Simulation summary

Calculations on tetragonal GaZn₂CuS₄ [I4̄] with r²SCAN yield a magnetic moment of 0.00 μB per atom.
Calculations on rhombohedral AlZnAsSe [R3m] with r2SCAN+rVV10 yield a magnetic moment of 0.00 μB per atom.
With r²SCAN, we obtain for Sc3AlN2 [P63/mmc] a magnetic moment of 0.00 μB per atom.
Calculations on tetragonal Pd₅GeSb [P4/mmm] with r2SCAN+rVV10 yield a magnetic moment of 0.00 μB per atom.
Calculations on tetragonal GaBaN [P4/nmm] with r²SCAN yield a magnetic moment of 0.00 μB per atom.
Calculations on tetragonal AlMg₂CuTe₄ [I4̄2m] with r2SCAN+rVV10 yield a magnetic moment of 0.00 μB per atom.
With r²SCAN, we obtain for Ta6V3Ni3C2 [Imm2] a magnetic moment of 0.00 μB per atom.
With HSEsol, we obtain for monoclinic Rh₇BiAg₈S₁₆ [Cm] a magnetic moment of 0.00 μB per atom.
With r²SCAN, we obtain for MgPtBi [F-43m] a magnetic moment of 0.00 μB per atom.
Calculations on monoclinic Pd₃Te₄ [C2/m] with r²SCAN yield a magnetic moment of 0.00 μB per atom.
Calculations on orthorhombic VZn₂BiO₆ [Pnma] with r²SCAN yield a magnetic moment of 0.00 μB per atom.
Calculations on orthorhombic Ni₂ThHo [Amm2] with r²SCAN (remark: 4f moments left out) yield a magnetic moment of 0.00 μB per atom.
With r²SCAN, we obtain for orthorhombic Ti₂NiO₅ [Cmcm] a magnetic moment of 0.00 μB per atom.
Calculations on Pt5AgAs [P4/mmm] with r²SCAN yield a magnetic moment of 0.00 μB per atom.
With r2SCAN+rVV10, we obtain for orthorhombic W₂TaB₄ [Immm] a magnetic moment of 0.00 μB per atom.
Calculations on rhombohedral K₂CaSe₂O₆ [R3̄] with r2SCAN+rVV10 yield a magnetic moment of 0.00 μB per atom.